## B₄FeNi₇ in Cmm2
DFT-r2SCAN results
magnetic moment: 0.23 Bohr magnetons per atom

## Mg₅Ni₃O₈ in R3̄m, up-up-down magnetic order
B3LYP results
magnetic moment: 0.12 Bohr magnetons per atom

## Ti2WCo3AlGe2 in Pm
BEEF-vdW results
magnetic moment: 0.07 Bohr magnetons per atom

## AuMn₅ in Cmmm
DFT-PBEsol results
magnetic moment: 0.00 Bohr magnetons per atom

## CrHf₅N₆ in C2/m
DFT (LDA) results
remark: not the ground state
magnetic moment: 0.21 Bohr magnetons per atom

## FePd₇ in I4/mmm
DFT-HSE06 results
magnetic moment: 0.76 Bohr magnetons per atom

## CrNi5Cu2 in I4/mmm
DFT (LDA) results
magnetic moment: 0.16 Bohr magnetons per atom

## Ir₃Mn in Pm3̄m
PBEsol+SOC results
magnetic moment: 0.50 Bohr magnetons per atom

## CoPt₄ in I4/mmm, FM state
LDA+SOC results
magnetic moment: 0.50 Bohr magnetons per atom

## Fe3B in I-42m, -2.4% biaxial strain in the (100) plane
HISS results
magnetic moment: 1.96 Bohr magnetons per atom

## B20 CrGe in P213, spins tetrahedral
optB86b-vdW results
magnetic moment: 0.00 Bohr magnetons per atom

## NbS₄V in C2/m
rVV10 results
magnetic moment: 0.27 Bohr magnetons per atom

## SrCrO2 in P4/mmm, -1% biaxial strain in the (100) plane
DFT-r2SCAN results
magnetic moment: 0.00 Bohr magnetons per atom

## PuS in P63/mmc, started as NiAs type
DFT-r2SCAN results
magnetic moment: 2.97 Bohr magnetons per atom

## Ba₆Cr₃O₁₄ in P3, at the lattice parameters of Ba₆Mo₃O₁₄
DFT-r2SCAN results
magnetic moment: 0.09 Bohr magnetons per atom

## Mn2GeBr6 in P-31m, P-31m order with 33% unlike pairs
HLE16 results
magnetic moment: 1.11 Bohr magnetons per atom

## AgGdMg₂ in I4/mmm, at p = 3 GPa
PBEsol+U results
magnetic moment: 0.00 Bohr magnetons per atom

## Co₄CuFePt₆ in Pmm2
DFT-PBEsol results
magnetic moment: 1.05 Bohr magnetons per atom

## NiO₆Sr₂Te in Immm, up-up-down magnetic order
LDA (VWN) results
magnetic moment: 0.07 Bohr magnetons per atom

## Mn2CoSi in F-43m
DFT-r2SCAN results
magnetic moment: 2.12 Bohr magnetons per atom

## MnAl2TiO6 in R3, +0.5% biaxial strain in the (0001) plane
AM05 results
remark: not the ground state
magnetic moment: 0.50 Bohr magnetons per atom

## Cl₆CrCs₂Pb in Fm3̄m, (001)-layered antiferromagnetic order
DFT-PBEsol results
magnetic moment: 0.00 Bohr magnetons per atom

## Co₂In₃ in P3̄m1
DFT-r2SCAN results
magnetic moment: 0.44 Bohr magnetons per atom

## Hf₂O₅Ti in Cmc2₁
DFT-r2SCAN results
magnetic moment: 0.25 Bohr magnetons per atom